Calculated properties

crystal & case & theory & remark & quadrupole coupling C_Q of ¹⁷O [MHz] \\
\hline
a-InGaZnO$_{4}$ at a low density of 5.53 g/cm³ & O atom (bonded to 1 In and 2 Ga; 3.84 Å from the defect) at interstitial H (charge -1; as a hydroxyl; nearest metals Zn at 2.3 Å, In at 2.6 Å, Zn at 2.9 Å, In at 2.9 Å and Ga at 2.9 Å) & HSE06 on r²SCAN geometries & such values missed their lab check; a learned potential made the glass; metals trap two of the electrons, and in HSE06 such forms are almost never as stable as charge +1 & 6.32 \\
amorphous In-Ga-Zn oxide (In:Ga:Zn = 5:1:3) & O atom (bonded to 3 In at 2.11 to 2.14 Å), defect-free, quenched sample 2 & r²SCAN with semicore states & such values missed their lab check; a learned potential made the glass & 4.66 \\